Simulation summary

B4 In1 P3 Sb2 (R3m) by vdW-DF2 (remark: doubtful: so small a gap may close between the k-points) => photon energy at which the absorption coefficient reaches 10 μm⁻¹ 2.112 eV, reflectivity R(λ = 589 nm) 37.95 %, RI at 589 nm 4.154, k at 589 nm 0.459, RI at 193 nm 1.442, k at 193 nm 2.782
ordered La2Ti0.5Zr0.5O5 (Amm2) by HSE06 hybrid DFT => photon energy at which the absorption coefficient reaches 10 μm⁻¹ 5.023 eV, reflectivity R(λ = 589 nm) 10.87 %, RI at 589 nm 1.983, k at 589 nm 0.000, RI at 193 nm 2.454, k at 193 nm 0.426
HgTe (P3221), -3.6% uniaxial strain along [0001] by WC => photon energy at which the absorption coefficient reaches 10 μm⁻¹ 1.645 eV, reflectivity R(λ = 589 nm) 53.42 %, RI at 589 nm 5.123, k at 589 nm 2.551, RI at 193 nm 1.102, k at 193 nm 1.608 [experiment: unstrained HgTe (F-43m): refractive index 3.7]
tantalum pentoxide (Ta2O5) (C2/m), pressurized to 3 GPa by HSE06 hybrid DFT => photon energy at which the absorption coefficient reaches 10 μm⁻¹ 4.670 eV, reflectivity R(λ = 589 nm) 12.84 %, RI at 589 nm 2.117, k at 589 nm 0.000, RI at 193 nm 2.315, k at 193 nm 0.889 [experiment: Ta2O5 (phase not stated) at ambient pressure: refractive index 2.28 (at 400 nm)]
B20 RuGe by DFT-LDA => photon energy at which the absorption coefficient reaches 10 μm⁻¹ 0.298 eV, reflectivity R(λ = 589 nm) 54.94 %, RI at 589 nm 4.526, k at 589 nm 3.105, RI at 193 nm 2.587, k at 193 nm 2.893
InTaP2O8 (C2/m) by r2SCANh => photon energy at which the absorption coefficient reaches 10 μm⁻¹ 5.434 eV, reflectivity R(λ = 589 nm) 8.404 %, RI at 589 nm 1.817, k at 589 nm 0.000, RI at 193 nm 2.125, k at 193 nm 1.299
Cd1 Hg3 Se7 Zn3 (R3m) by HSE06 hybrid DFT => photon energy at which the absorption coefficient reaches 10 μm⁻¹ 2.345 eV, reflectivity R(λ = 589 nm) 24.15 %, RI at 589 nm 2.871, k at 589 nm 0.395, RI at 193 nm 2.266, k at 193 nm 2.099
YbFCl (P4/nmm), at 12 GPa by HSE06 hybrid DFT => photon energy at which the absorption coefficient reaches 10 μm⁻¹ 9.074 eV, reflectivity R(λ = 589 nm) 8.063 %, RI at 589 nm 1.793, k at 589 nm 0.000, RI at 193 nm 1.978, k at 193 nm 0.000
Al4B2N2As3P (P1), at 10 GPa by r2SCAN meta-GGA => photon energy at which the absorption coefficient reaches 10 μm⁻¹ 2.841 eV, reflectivity R(λ = 589 nm) 28.17 %, RI at 589 nm 3.260, k at 589 nm 0.088, RI at 193 nm 2.481, k at 193 nm 2.623
La7YO12 (Pm), at 3 GPa by DFT (PBEsol) => photon energy at which the absorption coefficient reaches 10 μm⁻¹ 4.037 eV, reflectivity R(λ = 589 nm) 17.14 %, RI at 589 nm 2.413, k at 589 nm 0.000, RI at 193 nm 2.466, k at 193 nm 1.202
As2 Ba1 Ge1 O8 (C2/m), -0.8% biaxial strain parallel to (001) by HSE06 hybrid DFT => photon energy at which the absorption coefficient reaches 10 μm⁻¹ 6.438 eV, reflectivity R(λ = 589 nm) 7.488 %, RI at 589 nm 1.754, k at 589 nm 0.000, RI at 193 nm 2.105, k at 193 nm 0.149
La1 Li2 S4 Y1 (I-4m2), in the Li2YLuS4 lattice by HSE06 hybrid DFT => photon energy at which the absorption coefficient reaches 10 μm⁻¹ 3.553 eV, reflectivity R(λ = 589 nm) 18.77 %, RI at 589 nm 2.529, k at 589 nm 0.000, RI at 193 nm 2.409, k at 193 nm 1.467
Bi1 Br1 Po1 (P3m1), uniaxial strain ∥ [11-20]: +3% by rev-vdW-DF2 => photon energy at which the absorption coefficient reaches 10 μm⁻¹ 1.524 eV, reflectivity R(λ = 589 nm) 48.97 %, RI at 589 nm 4.938, k at 589 nm 1.857, RI at 193 nm 0.747, k at 193 nm 0.822
O1 Sc1 Si1 (R-3m) by PBE0-1/3 => photon energy at which the absorption coefficient reaches 10 μm⁻¹ 2.932 eV, reflectivity R(λ = 589 nm) 28.08 %, RI at 589 nm 3.254, k at 589 nm 0.000, RI at 193 nm 2.101, k at 193 nm 2.366
coesite (silica), under biaxial strain of +2% in the (100) plane, other dimensions fixed by DFT (PBEsol) => photon energy at which the absorption coefficient reaches 10 μm⁻¹ 7.303 eV, reflectivity R(λ = 589 nm) 6.005 %, RI at 589 nm 1.649, k at 589 nm 0.000, RI at 193 nm 1.906, k at 193 nm 0.006 [experiment: unstrained SiO2 (coesite, C2/c): refractive index 1.6 (at 589 nm)]
ordered HgSe0.75S0.25 (Cc) by DFT-LDA => photon energy at which the absorption coefficient reaches 10 μm⁻¹ 1.885 eV, RI at 589 nm 4.032, k at 589 nm 0.646, RI at 193 nm 1.029, k at 193 nm 1.805
ε-molybdenum trioxide by r2SCAN+rVV10 => photon energy at which the absorption coefficient reaches 10 μm⁻¹ 3.402 eV, reflectivity R(λ = 589 nm) 20.49 %, RI at 589 nm 2.654, k at 589 nm 0.000, RI at 193 nm 1.565, k at 193 nm 1.274 [experiment: MoO3 (Pnma): refractive index 2.3]
CuAu-ordered CuInS2 (P-4m2) by HSE06 hybrid DFT => photon energy at which the absorption coefficient reaches 10 μm⁻¹ 2.888 eV, reflectivity R(λ = 589 nm) 20.00 %, RI at 589 nm 2.605, k at 589 nm 0.166, RI at 193 nm 2.422, k at 193 nm 1.412 [experiment: CuInS2 (chalcopyrite, I-42d): refractive index 2.6]
Ba2 O8 Sr4 Ti1 (I4/mmm) by HLE16 => photon energy at which the absorption coefficient reaches 10 μm⁻¹ 3.286 eV, reflectivity R(λ = 589 nm) 10.81 %, RI at 589 nm 1.980, k at 589 nm 0.000, RI at 193 nm 1.841, k at 193 nm 0.554
Re1 Ta1 Te4 (Pmmn) by rev-vdW-DF2 => photon energy at which the absorption coefficient reaches 10 μm⁻¹ 1.047 eV, reflectivity R(λ = 589 nm) 45.71 %, RI at 589 nm 4.539, k at 589 nm 1.663, RI at 193 nm 1.544, k at 193 nm 2.165
Ag2 Bi1 Ga1 Ge1 O6 (C2) by HSE06 hybrid DFT => photon energy at which the absorption coefficient reaches 10 μm⁻¹ 4.024 eV, reflectivity R(λ = 589 nm) 13.45 %, RI at 589 nm 2.158, k at 589 nm 0.000, RI at 193 nm 2.410, k at 193 nm 1.211
Br3 H1 (P2_1/m) by r2SCAN+D3(BJ) => photon energy at which the absorption coefficient reaches 10 μm⁻¹ 2.576 eV, reflectivity R(λ = 589 nm) 14.23 %, RI at 589 nm 2.203, k at 589 nm 0.122, RI at 193 nm 1.709, k at 193 nm 0.546
Ag1 Ba2 F2 Li1 Te2 (P-4m2), +6.75% [001]/[100] shear strain by mBEEF => photon energy at which the absorption coefficient reaches 10 μm⁻¹ 3.177 eV, reflectivity R(λ = 589 nm) 18.49 %, RI at 589 nm 2.509, k at 589 nm 0.000, RI at 193 nm 1.375, k at 193 nm 1.545
tellurium trioxide (TeO3) (P6_322) by DFT (PBEsol) => photon energy at which the absorption coefficient reaches 10 μm⁻¹ 2.493 eV, reflectivity R(λ = 589 nm) 18.66 %, RI at 589 nm 2.494, k at 589 nm 0.239, RI at 193 nm 2.522